Simulation summary

Sr on Sb's site in BiSbTe3 (P2/m) (an ordered alloy) was studied in DD-RSH-CAM, where its distance from the Sr atom to its nearest neighbour, Te (charge -1) equals 3.24 Å and its displacement of the Sr atom from the lattice site (charge -1) equals 0.02 Å.